First-principles data

[r2SCAN] Si (space group #227), interstitial Ag at the perfect 60° dislocation, Burgers vector 1/2⟨110⟩, line along ⟨110⟩, glide plane (111), core structure: glide set, with a 5/7 ring and its core atoms paired along the line, one defect per 15.4 Å of line (remark: this method missed its lab check; the clean dislocation would itself be charged): defect–dislocation binding energy for q = +1, positive for attraction = 1.43 eV
[r²SCAN on r²SCAN+rVV10 geometries] bare, distorted (100) surface of cubic TaN, surface Ta atom (bonded to 5 N, and to N of the adsorbate; 0.3 Å below the adsorbate-free surface's top heavy atom; Ta-N 2.08 to 2.45 Å, Ta-adsorbate N 1.93 Å) beside reacted W(NtBu)2(NMe2)2 (split into C10H24N3W (on N and Ta) and C2H6N (on Ta)), adsorbed at an areal density of 0.65/nm² (remark: the thin slab distorts; the surface is metastable, as it has a lower form; other products may be lower): ground-state Bader charge of Ta = 2.31 e, Bader charge of Ta with the core hole (hole charge included) = 1.86 e
[rev-vdW-DF2] reaction Al(N(CH3)2)3* → Al(N(CH3)2)2* + N(CH3)2* on Al/Sc-terminated Al3Sc(111) precovered with 6.9 Cl per nm², surface cell area 2.03 nm² (remark: this method missed its lab check on clean surfaces' barriers; the layer rearranges into a higher form than its reference, and a lower one may exist): activation barrier relative to the adsorbed reactant = 0.53 eV
[PBEsol on r²SCAN+rVV10 geometries] unsupported (001) nanosheet comprising 2 cationic layers of m-HfO2 (P21/c), 26 Å² surface cell, 2 × (one O swapped for 2 F) on each of the top and bottom faces (remark: not checked against measurements; the bare film is only metastable): reaction energy relative to the bare film per O replaced by 2 F, consuming HF and releasing H2O (negative if favorable) = -2.316 eV
[LAK on r²SCAN geometries] Si3Ge (space group P-4m2) in which Ga replaces 0.694% of the Si atoms (2.5×10²⁰ cm⁻³), ordered alloy host, neutral periodic dopants, site surrounded by 2 Si and 2 Ge, undoped r2SCAN lattice kept, Wyckoff site symmetry mm2, no SOC (remark: not checked against measurements; another form is close in energy, and other methods may prefer it): band velocity at E_F normalised to the undoped value after correction for band folding by the dopant array = 0.97, Bloch spectral weight of the unfolded band at the Fermi level E_F = 92 %, Ga-derived fraction of the band at the Fermi level E_F = 2.7 %, projection of the pristine host band onto the atom the dopant replaces, at the Fermi surface = 0.5 %
[HSE06] wurtzite GaN (space group #186), defect pair of a Fe atom occupying a Ga lattice site and a B atom occupying a Ga lattice site, charge +1, spin 3, about C1 symmetry, nucleus: Ga with 4 N at 1.93 to 1.95 Å, 5.5 Å from the atom with the most spin (remark: a state with opposed spins is lower; not HSE06's ground state; the isotropic part lacks core polarization): principal value of A(⁶⁹Ga) closest to zero = -16.1 MHz, intermediate-magnitude principal value of the ⁶⁹Ga hyperfine tensor = -16.2 MHz, gallium-69 hyperfine parameter along the principal axis of strongest coupling = -16.5 MHz
[r²SCAN ΔSCF on r²SCAN+rVV10 geometries] silanol-terminated SiO2 (α-cristobalite, (101) face) with 4.9 single ≡Si–OH sites per nm², C atom (in C9H17N2O3Ti; bonded to H and 2 C; C-C 1.34 to 1.47 Å) of the adsorbed product of the step O-Ti(C5H5)(NMe2)2* + O3 → O-Ti(NMe2)2(C5H5O3)* (earlier: TiCp(NMe2)3 binds at O-H and loses NMe2 as HNMe2), adsorbed at an areal density of 0.61/nm² (remark: not checked against measurements; the product may have lower forms): core-level C 1s binding-energy shift (relative to C bonded to H, 2 C and Ti in gaseous TiCp(NMe2)3) = 0.67 eV, initial-state part of the C 1s shift (relative to C bonded to H, 2 C and Ti in gaseous TiCp(NMe2)3) = 0.98 eV, final-state (screening) part of the C 1s shift (relative to C bonded to H, 2 C and Ti in gaseous TiCp(NMe2)3) = -0.31 eV
[r²SCAN ΔSCF on HSE06 geometries] non-crystalline Al2O3 layer over a non-crystalline InGaZn4O7 underlayer, added S atom (bonded to 2 Zn at 2.24 to 2.26 Å, 1 Al at 2.29 Å and 1 Ga at 2.31 Å; 0.1 Å into the amorphous Al2O3 from the interface) at an O vacancy with added S (charge 0; 0.1 Å into the amorphous Al2O3 from the interface) in a stack (remark: atoms' shifts narrowly missed their lab check; one small model of the interface; includes a wider rearrangement of the stack): core-level S 2p3/2 binding energy (on a scale that puts the mean O 1s line of the amorphous Al2O3 at 531 eV, calibrated to one measured line of each element) = 161.86 eV
[r²SCAN+rVV10] clean (11-20) surface of AlN, reaction PH3(g) → PH2* + H* (dissociative adsorption; PH2 goes to the Al atom and H to the N atom) at two bonded surface atoms (bare Al and bare N), 1.07 nm² supercell (remark: charges from the smooth valence density): summed Bader charge of the atoms from the gas phase at the TS = -0.18 e, combined Bader charge of the gas-phase-derived atoms in the adsorbed product state = -0.31 e
[HISS] nitrogen dangling bond with three Ga neighbours plus an added F atom, near the interface of SiO2 grown on the polar faces of Al0.25Ga0.75N, 1.1 Å inside Al0.25Ga0.75N from interface 2, SiO2/Al0.25Ga0.75N on the (000-1) N face (remark: one site in one model; a lower structure may be missing; the passivant doesn't stay bonded at the defect; the defect moves or rebonds away from this site; the same calculation in HSE06 missed its lab check): ε(0/-1) − E_VBM, Al0.25Ga0.75N = 2.78 eV, ε(-1/-2) − E_VBM, Al0.25Ga0.75N = 3.00 eV
[LAK on r²SCAN geometries] amorphous oxide of In and Ga in the atomic ratio 1:2, In atom (with a share of the trapped electrons; neighbours O at 2.09, 2.13, 2.15, 2.59 and 2.64 Å; nearest metal Ga at 2.57 Å; 3.07 Å from the defect) at an O vacancy holding one H (charge -1; as H on metal; the missing O was bonded to 1 In and 3 Ga; nearest metals Ga at 1.4 Å, Ga at 2.0 Å, Ga at 2.3 Å, In at 3.1 Å and Ga at 3.3 Å) (remark: such values missed their lab check, which had only other elements; a learned potential made the glass; metals trap two of the electrons, and in HSE06 such forms are almost never as stable as charge +1): indium-115 quadrupolar coupling C_Q = 380 MHz, quadrupolar asymmetry = 0.57
[RPBE] H diffusion along the symmetric tilt grain boundary of hcp Ru with boundary plane (11-23) and tilt axis [1-100] (remark: the same calculation in r2SCAN missed its lab check): relative stability of substitutional H (energy above the lowest-energy H state there) = 1.25 eV, interstitial hydrogen energy relative to the most stable hydrogen state there = 0.00 eV
[PBEsol] Mg at the coincidence interface of Ru(0001) with O-terminated α-quartz SiO2(0001), one solute atom per 0.82 nm², matched at 13:4 surface cells, rotated by 13.9°, SiO2 strained by -0.9% and -0.9% (remark: the same calculation in r2SCAN missed its lab check; an idealized interface, with no sites tried inside the SiO2; a lower, rearranged form isn't counted; the fracture surfaces are metastable; the bare oxygen-rich face may have a lower form): Rice-Wang change in work of separation per solute atom, solute on the Ru fracture surface (negative if embrittling) = 1.53 eV
[HSE06] β-Ga2O3, defect pair of a Zr atom occupying a Ga lattice site and a Zn atom occupying a Ga lattice site, charge +1, spin 1/2, on the Ga site with 4 O at a mean 1.84 Å and the Ga site with 6 O at a mean 2.00 Å, about C1 symmetry, nucleus: Zn with 4 O at 1.90 to 1.98 Å, part of the defect, 1.98 Å from the atom with the most spin (remark: the isotropic part lacks core polarization): a_iso(⁶⁷Zn) = -10.9 MHz, axial component (A∥ − A_iso)/2 of the ⁶⁷Zn hyperfine tensor = -1.16 MHz
[rev-vdW-DF2] β-Si3N4(0001) covered with NH2 (6.0 nm⁻²) and NH (6.0 nm⁻²), band of the symmetric N-H stretch of weakly hydrogen-bonded NH2 bonded to Hf and Si (2 modes per cell) at the reacting site after the step N-HfCl3* + N2H4 → N-HfCl2(NHNH2)* + HCl (earlier: HfCl4 binds at N-H and loses Cl as HCl), cell area 1.5 nm² (remark: not checked against measurements; the product may have lower forms): integrated IR absorption intensity per cell, polarised along the surface normal = 19 km/mol
[r²SCAN on HSE06 geometries] 4H-SiC, defect pair of a vanadium atom occupying a Si lattice site and a B atom occupying a C lattice site, 4H polytype, charge -1, spin 1/2, on the quasi-cubic site of C and the quasi-cubic site of Si, about Cs symmetry, nucleus: Si with 4 C at 1.86 to 1.90 Å, 3.0 Å from the atom with the most spin, mean of 2 alike (remark: a mean over unlike nuclei or directions; sensitive to the k-mesh; the isotropic part lacks core polarization): ²⁹Si isotropic hyperfine coupling constant = -33.2 MHz, anisotropic part b of the silicon-29 hyperfine interaction (where A∥ = a + 2b) = -1.12 MHz
[DD-PBE0 on HSE06 geometries] zinc-blende GaP, Pt atom occupying a Ga lattice site, charge +1, spin 1, about Cs symmetry, nucleus: P with 1 Pt at 2.34 Å and 3 Ga at 2.38 to 2.39 Å, 2.34 Å from the atom with the most spin (remark: the ground state is unsure; the isotropic part lacks core polarization): isotropic component of the phosphorus-31 hyperfine tensor = 97.4 MHz, ³¹P anisotropic hyperfine coupling constant b (A∥ = a + 2b) = 37.8 MHz
[rev-vdW-DF2 on r²SCAN+rVV10 geometries] one Br atom on free-standing graphene with a four-atom hole (one C and its three neighbours) whose 6 rim atoms each carry one H (remark: r2SCAN+rVV10 missed the one such barrier measured; the atom probably desorbs more easily than it passes; partly strain, at r2SCAN+rVV10's lattice constant): energy barrier for passing through the sheet from the landing site = 2.01 eV
[HSE06] Si on Hf's site near the interface of monoclinic HfO2(001) on amorphous SiO2, depth 0.4 Å into m-HfO2 measured from interface 2, 7 O neighbours (remark: one site in one model): net spin moment, q = 0 = 0.00 μ_B, d(Si–O), shortest bond of the Si atom, q = 0 = 1.606 angstrom, net atomic charge on the Si atom from IAO population analysis, charge state 0 = 1.78 e
[HSE06] C_i near the Al2O3/4H-SiC(0001) interface, d = 0.6 Å into a-Al2O3, interface 2 (4H-SiC C face, (000-1)), 1C+1O bonded at charge +2, 1Al+1C+1O bonded at charge -4 (remark: one site in one model): net spin moment, q = -2 = 0.00 μ_B, d(C–O), shortest bond of the C atom, q = -2 = 1.274 angstrom, net atomic charge on the C atom from IAO population analysis, charge state -2 = 0.09 e
[r2SCAN] amorphous 3:2:1 indium-gallium-zinc oxide, O atom (bonded to 2 In and 1 Ga; 3.78 Å from the defect) at interstitial H (charge -1; as H on metal; nearest metals Ga at 1.7 Å, In at 2.1 Å, In at 2.1 Å, In at 2.9 Å and Ga at 3.2 Å) (remark: not checked against measurements; a learned potential made the glass; usually not the lowest form at this charge; without the cell's charged background, about 0.2 eV higher per unit of positive charge; with the core hole its sign may differ): initial-state contribution to the O 1s binding energy shift from the average over O atoms in the defect-free film = -0.59 eV, initial-state O 1s core-level binding energy shift relative to the same atom in the defect-free structure = 0.05 eV
[PBEsol on HSE06 geometries] Si3N4 film on the Si(001) substrate, N vacancy (charge -1; 3.2 Å into the amorphous Si3N4 from the interface; nearest its centre are Si at 0.8 Å, Si at 1.7 Å and Si at 2.3 Å) in a stack (remark: atoms' shifts narrowly missed their lab check; one small model of the interface): defect-induced initial-state N 1s core-level shift for one atom 2.7 Å from the defect center = -0.10 eV, defect-induced initial-state Si 2p core-level shift for one atom 2.8 Å from the defect center = -0.41 eV, defect-induced initial-state N 1s core-level shift for one atom 2.9 Å from the defect center = -0.32 eV, initial-state N 1s core-electron binding energy shift (ΔCEBE) induced by the defect on one atom lying 3.0 Å from its centre, the lower in value of 2 classes at that radius = -0.43 eV, change in N 1s binding energy on introducing the defect (initial-state model, single atom, higher in value of 2 kinds of site 3.0 Å from the defect centre) = -0.12 eV, defect-induced initial-state Si 2p core-level shift for one atom 3.0 Å from the defect center = -0.22 eV
[optB88-vdW//rev-vdW-DF2] reaction Zr(cyclo[CCHCHCHCH])(CH3)2(Cp)* → Zr(CH3)2(Cp)* + cyclo[CCHCHCHCH]* on Si-terminated ZrSi2(021) (axes c < a < b) (remark: this method puts whole depositions too far uphill): surface reaction energy ΔE, each adsorbate in its own cell = -0.06 eV
[HSE06 on r²SCAN geometries] amorphous oxide of In and Ga in the atomic ratio 1:1, O atom (bonded to 2 In and 2 Ga at 1.88 to 2.26 Å), quenched structure 8, no defects (remark: such values missed their lab check; a learned potential made the glass): ¹⁷O C_Q = 2.29 MHz
[r2SCAN] Mg atom inserted into amorphous SiOCN containing 11% H, q = +2, average of the lowest-energy sites of the cells (remark: the glass is a bond-switching model): q_Bader(Mg) = 1.78 e, M_tot = 0.0 μ_B
[r2SCAN] H-doped Zn2SnO4 (P4122) with 1.56% of the O sites substituted (7.7×10²⁰ cm⁻³), periodic array of neutral dopants, site beside 3 Zn and 1 Sn, at the undoped r2SCAN lattice, site symmetry 1, no SOC (remark: the same calculation in HSE06 missed its lab check; the Fermi level is uncertain): Fermi level with the valence band maximum set to zero = 2.954 eV, doping-induced increase in optical bandgap = 0.944 eV
[HSE06 on r²SCAN geometries] amorphous In-Ga-Zn oxide (In:Ga:Zn = 4:1:1), O atom (bonded to 3 In at 2.08 Å), defect-free, quenched sample 7 (remark: such values missed their lab check; a learned potential made the glass): ¹⁷O C_Q = 5.94 MHz
[PBEsol + dilute-defect thermodynamics with r²SCAN vibrations] Al3Ti (space group #139), Ti self-interstitial, Ti-Al dumbbell on the Al site, approximately along ⟨001⟩, D0_22 structure (remark: not checked against measurements): log₁₀ of the thermal-equilibrium defect concentration per lattice site at 400 °C at exact stoichiometry = -32.5, log10 c_eq (per lattice site) at 400 °C, Al-rich by 0.2 at.% = -37.5, log10 c_eq (per lattice site) at 400 °C, Ti-rich by 0.2 at.% = -27.6
[HISS] alpha-quartz GeO2, Mg atom occupying a Ge lattice site, M_tot = 0 μ_B at q = 0, M_tot = 1 μ_B at q = -1, metastable state at q = 0 (remark: it has rearranged away from the named sites; a lower electronic state was found; one vibration describes it poorly; such values missed their lab check): S (q = 0, from the q = -1 geometry) = 66, effective mode energy in charge state 0, one-dimensional 0/-1 configuration coordinate = 47 meV, effective mode energy in charge state -1, one-dimensional 0/-1 configuration coordinate = 17 meV
[HSE06 on r²SCAN geometries] amorphous In-Zn oxide (In:Zn = 5:1), O atom (bonded to 2 In and 1 Zn; to 2 In and 2 Zn without the defect; 3.56 Å from the defect) at interstitial H (charge +1; as a hydroxyl; nearest metals In at 2.6 Å, In at 2.6 Å, In at 2.6 Å, In at 2.8 Å and In at 3.4 Å) (remark: such values missed their lab check; a learned potential made the glass; the sign means little, as η is near 1): ¹⁷O C_Q = 1.32 MHz
[harmonic transition-state theory on optB88-vdW//rev-vdW-DF2] the reaction Al(CH3)(Cp)* → Al(CH3)* + (Cp)* on Al-terminated D023-ZrAl3(110) (remark: the same calculation in rev-vdW-DF2 missed its lab check on barriers; no saddle, as the path falls straight to the products): log10 of the reverse rate constant in s⁻¹ at 300 °C, per site at unit coverages = 10.2
[LAK with a full core hole on r²SCAN geometries] amorphous 1:4:1 indium-gallium-zinc oxide, O atom (neighbours Zn at 1.89 Å (which has 4 O), In at 2.01 Å (5 O), In at 2.12 Å (6 O)), quenched structure 5, no defects, broadening of 1 eV, energy axis shifted so the ZnO peak matches experiment (remark: not checked against measurements; a learned potential made the glass): O K-edge XANES peak height (absolute cross section, peak 1 of 4) = 0.90 Mb, maximum cross-section σ_max of O K-edge absorption peak 2 of 4 = 0.81 Mb, absolute height of the 3rd of 4 oxygen K-edge absorption peaks = 0.51 Mb, O K-edge XAS peak cross-section (peak 4 of 4) = 0.41 Mb